Calculations on the neutral molybdenum vacancy (VMo) (next to 4 Ge, 8 Mo and 2 Ti) in TiMo5Ge2 [P-4m2, No. 115] (vs. pure elements, 32 atoms/cell) with PET-OMat-S (machine-learned potential) yield a formation energy of 2.09 eV.

Calculations on the neutral nitrogen vacancy (VN) (site 2 of 2) in Al4N3P [Cmc21, No. 36] (vs. pure elements, 48 atoms/cell) with PET-OMat-S+D3(BJ) (machine-learned potential) yield a formation energy of 4.67 eV.

Calculations on neutral antisite rhodium on the platinum sublattice (RhPt) in Rh2Pt [Pnma, No. 62] (in the rhodium-rich limit, using a cell of 24 atoms) with PET-MAD-S 1.6 (machine-learned potential) yield a formation energy of -0.05 eV.

Calculations on the neutral zirconium vacancy (VZr) in ZrTiCu2Si4 [P4mm, No. 99] (vs. pure elements, 32 atoms/cell) with BLYP (remark: doubtful: it includes the strain energy of another functional's geometry) yield a formation energy of 3.27 eV.

With GGA-PBEsol, we obtain for the neutral tellurium vacancy (VTe) in Y4As3Te [Pmmm, No. 47] (vs. pure elements, 32 atoms/cell) a formation energy of 3.34 eV.

Calculations on the neutral palladium vacancy (VPd) (8-fold site) in Sc5RhPd4 [P4/mmm, No. 123] (vs. pure elements, 40 atoms/cell) with GGA-PBEsol (remark: doubtful: a label or description may not fit the structure that was computed) yield a formation energy of 2.23 eV.

With TM, we obtain for the neutral aluminum vacancy (VAl) in Ca2LaAlN [P4/mmm, No. 123] (vs. pure elements, 30 atoms/cell) (remark: doubtful: it includes the strain energy of another functional's geometry) a formation energy of 0.80 eV.

With r²SCAN, we obtain for the neutral rubidium vacancy (VRb) in Rb2MgCdF6 [P4/mmm, No. 123] (vs. pure elements, 40 atoms/cell) a formation energy of 6.83 eV.

Calculations on the neutral rhodium vacancy (VRh) (4-fold site) in Rh5NiS8 [I-4m2, No. 119] (vs. pure elements, 28 atoms/cell) with MS-PBEl (remark: doubtful: it includes the strain energy of another functional's geometry) yield a formation energy of 0.81 eV.

With SevenNet-l3i5 (machine-learned potential), we obtain for a neutral Li vacancy in Rb2LiAlH6 [P-3m1] (60-atom cell, from the pure elements) a formation energy of 1.26 eV.

With optB88-vdW, we obtain for a neutral Sn-on-Se antisite in Janus SnSSe [P3m1] (27-atom cell, from the pure elements) (remark: doubtful: it includes the strain energy of another functional's geometry) a formation energy of 0.80 eV.

With r²SCAN, we obtain for a neutral Zn vacancy in a sheet of YZnPS (32-atom cell, from the pure elements) a formation energy of 2.34 eV.

Calculations on neutral interstitial platinum (Pt_{i}) in HfNbPtS6 [P3m1, No. 156] (vs. pure elements, 36 atoms/cell) with LDA (remark: doubtful: it includes the strain energy of another functional's geometry) yield a formation energy of 0.31 eV.

Calculations on neutral antisite silver on the cobalt sublattice (AgCo) in Co2AgAl4 [R-3m, No. 166] (vs. pure elements, 28 atoms/cell) with MS0 (remark: doubtful: it includes the strain energy of another functional's geometry) yield a formation energy of 0.27 eV.

With HSE, we obtain for neutral antisite nickel on the scandium sublattice (NiSc) in ScNi3B2 [Imma, No. 74] (vs. pure elements, 36 atoms/cell) (remark: doubtful: it includes the strain energy of another functional's geometry) a formation energy of 1.69 eV.

Calculations on a neutral Li vacancy (next to 3 Sb) in Li6AsSb [P-6m2] (24-atom cell, from the pure elements) with HSE (remark: doubtful: it includes the strain energy of another functional's geometry) yield a formation energy of 1.69 eV.

Calculations on neutral hydrogen in an interstitial position (H_{i}) in RbNaTa2O6 [P4/mmm, No. 123] (vs. pure elements, 30 atoms/cell) with MS-B86bl (remark: doubtful: it includes the strain energy of another functional's geometry) yield a formation energy of 1.24 eV.

Calculations on the neutral mercury vacancy (VHg) in a sheet of HgSe (in the mercury-rich limit, using a cell of 32 atoms) with r2SCAN+rVV10 (remark: doubtful: it includes the strain energy of another functional's geometry) yield a formation energy of 1.11 eV.

With r²SCAN, we obtain for neutral antisite cobalt on the tantalum sublattice (CoTa) in TaCoSi [Pnma, No. 62] (vs. pure elements, 24 atoms/cell) a formation energy of 2.18 eV.

Calculations on a neutral Ta-on-Sc antisite in Ba3Sc2TaO9 [P-3m1] (30-atom cell, from the pure elements) with HSE (remark: doubtful: it includes the strain energy of another functional's geometry) yield a formation energy of -5.22 eV.

With LDA, we obtain for neutral interstitial yttrium (Y_{i}) in YPtSi [Pnma, No. 62] (vs. pure elements, 24 atoms/cell) (remark: doubtful: it includes the strain energy of another functional's geometry) a formation energy of 3.43 eV.

Calculations on the neutral tantalum vacancy (VTa) (site 5 of 7) in Ta13Mo3 [Amm2, No. 38] (in the tantalum-rich limit, using a cell of 32 atoms) with AM05 (remark: doubtful: it includes the strain energy of another functional's geometry) yield a formation energy of 4.04 eV.

With optB88-vdW, we obtain for the neutral gallium vacancy (VGa) (5-fold site) in Ba2Zn4Ga3Si [P-4m2, No. 115] (vs. pure elements, 30 atoms/cell) (remark: doubtful: it includes the strain energy of another functional's geometry) a formation energy of 1.60 eV.

Calculations on a neutral N vacancy (site 1 of 8) in YSc6InN8 [R3m] (48-atom cell, from the pure elements) with MACE-MPA-0 (machine-learned potential) yield a formation energy of 3.32 eV.

With HSE, we obtain for neutral copper in an interstitial position (Cu_{i}) in Cs2NaVO4 [P21/m, No. 11] (vs. pure elements, 32 atoms/cell) (remark: doubtful: it includes the strain energy of another functional's geometry) a formation energy of 3.33 eV.

Calculations on the neutral oxygen vacancy (VO) (next to 3 Mn and 1 Ni) in NiMn2O4 [Imma, No. 74] (vs. pure elements, 28 atoms/cell) with r²SCAN yield a formation energy of 3.95 eV.

With vdW-DF3-opt2, we obtain for neutral hydrogen in an interstitial position (H_{i}) in La5Pb3S [P63/mcm, No. 193] (vs. pure elements, 36 atoms/cell) (remark: doubtful: it includes the strain energy of another functional's geometry) a formation energy of -0.45 eV.

Calculations on neutral antisite lanthanum on the barium sublattice (LaBa) in Ba2LaZrO6 [C2/m, No. 12] (vs. pure elements, 30 atoms/cell) with HSE (remark: doubtful: it includes the strain energy of another functional's geometry) yield a formation energy of -4.52 eV.

Calculations on a neutral P vacancy in Al5NP4 [I-4] (30-atom cell, from the pure elements) with PBEsol+D3(BJ) (remark: doubtful: it includes the strain energy of another functional's geometry) yield a formation energy of 3.85 eV.

With r2SCAN+D3(BJ), we obtain for a neutral Ba vacancy (site 2 of 2) in Ba6S5Te [C2/m] (36-atom cell, from the pure elements) a formation energy of 7.51 eV.

Calculations on the neutral selenium vacancy (VSe) (site 5 of 5) in Ga8TeSe5S2 [P3m1, No. 156] (vs. pure elements, 48 atoms/cell) with LDA (remark: doubtful: it includes the strain energy of another functional's geometry) yield a formation energy of 2.96 eV.

Calculations on neutral lithium in an interstitial position (Li_{i}) in CsVS2O8 [P-3, No. 147] (vs. pure elements, 36 atoms/cell) with r²SCAN yield a formation energy of -1.99 eV.